Formula & Space group & System & Functional & Remark & Result \\
\hline
3C-silicon carbide & F-43m, No. 216 & vacancy-assisted diffusion of substitutional Te on Si sites, path: the lowest for long-range travel, charge +1 & DD-r²SCAN & a rival form or path lies close; not checked against measurements & migration volume ΔV_m = ∂E_m/∂P 13.2 Å3; strain derivative of the migration barrier for biaxial strain in the (001) plane (tensile positive), minimum over orientations -376 meV/%; dE_m/dε for in-plane biaxial strain, (001) plane (ε > 0 in tension, max. over orientations) -123 meV/%; smallest signed change in migration barrier per unit tensile strain over all orientations, uniaxial stress along [110] -200 meV/%; largest (most positive) strain coefficient of the migration energy among orientations, under uniaxial tension along [110] -2 meV/% \\
α-alumina & - & Mn hopping between interstitial positions, path: the lowest for long-range travel within one plane, charge +1 & r²SCAN & a change of spin could lower the barrier; a rival form or path lies close; not checked against measurements & migration volume ΔV_m = ∂E_m/∂P 8.7 Å3 \\
cubic scandium oxide & Ia-3, No. 206 & vacancy-assisted diffusion of substitutional Al on Sc sites, path: the lowest for long-range travel, charge -3 & GGA-PBEsol & a rival form or path lies close; the pair may not be bound; not checked against measurements & migration volume ΔV_m = ∂E_m/∂P 0.5 Å3; strain derivative of the migration barrier for biaxial strain in the (001) plane (tensile positive), minimum over orientations -116 meV/%; dE_m/dε for in-plane biaxial strain, (001) plane (ε > 0 in tension, max. over orientations) 114 meV/%; smallest signed change in migration barrier per unit tensile strain over all orientations, uniaxial stress along [110] -90 meV/%; largest (most positive) strain coefficient of the migration energy among orientations, under uniaxial tension along [110] 76 meV/% \\
sinoite (disilicon dinitride oxide) & - & C hopping between interstitial positions, path: the lowest for long-range travel, charge 0 & r²SCAN & a rival form or path lies close; not checked against measurements & migration volume ΔV_m = ∂E_m/∂P 3.6 Å3; biaxial strain sensitivity of the activation energy for migration, (001) plane, tension positive -25 meV/%; strain derivative of the migration barrier for uniaxial stress along [100] (tensile strain positive) 1 meV/% \\
cubic indium oxide & - & vacancy-assisted diffusion of substitutional Sc on In sites, path: the lowest for long-range travel, charge -3 & HSE & a rival form or path lies close; not checked against measurements & migration volume ΔV_m = ∂E_m/∂P 2.8 Å3; strain derivative of the migration barrier for biaxial strain in the (001) plane (tensile positive), minimum over orientations -128 meV/%; dE_m/dε for in-plane biaxial strain, (001) plane (ε > 0 in tension, max. over orientations) 109 meV/%; smallest signed change in migration barrier per unit tensile strain over all orientations, uniaxial stress along [110] -45 meV/%; largest (most positive) strain coefficient of the migration energy among orientations, under uniaxial tension along [110] 62 meV/% \\
zincblende zinc sulfide & - & vacancy-assisted diffusion of substitutional In on Zn sites, path: the lowest for long-range travel, charge -1 & GGA-PBEsol & a rival form or path lies close; not checked against measurements & migration volume ΔV_m = ∂E_m/∂P 1.6 Å3; strain derivative of the migration barrier for biaxial strain in the (001) plane (tensile positive), minimum over orientations -38 meV/%; dE_m/dε for in-plane biaxial strain, (001) plane (ε > 0 in tension, max. over orientations) 58 meV/%; smallest signed change in migration barrier per unit tensile strain over all orientations, uniaxial stress along [110] -20 meV/%; largest (most positive) strain coefficient of the migration energy among orientations, under uniaxial tension along [110] 49 meV/% \\
zircon-type hafnium silicate & - & Ti hopping between interstitial positions, path: the lowest for long-range travel along one line, charge +4 & r²SCAN & depends on the cell's size; a rival form or path lies close; not checked against measurements & migration volume ΔV_m = ∂E_m/∂P 0.4 Å3; biaxial strain sensitivity of the activation energy for migration, (001) plane, tension positive -70 meV/%; smallest signed change in migration barrier per unit tensile strain over all orientations, uniaxial stress along [100] -103 meV/%; largest (most positive) strain coefficient of the migration energy among orientations, under uniaxial tension along [100] 37 meV/% \\
platinum & Fm-3m, No. 225 & vacancy-assisted diffusion of substitutional Sn on Pt sites, path: the lowest for long-range travel & RPBE & the same calculation in PBEsol missed its lab check & migration volume ΔV_m = ∂E_m/∂P 2.9 Å3; strain derivative of the migration barrier for biaxial strain in the (111) plane (tensile positive), minimum over orientations -58 meV/%; dE_m/dε for in-plane biaxial strain, (111) plane (ε > 0 in tension, max. over orientations) -3 meV/%; smallest signed change in migration barrier per unit tensile strain over all orientations, uniaxial stress along [100] -89 meV/%; largest (most positive) strain coefficient of the migration energy among orientations, under uniaxial tension along [100] 46 meV/% \\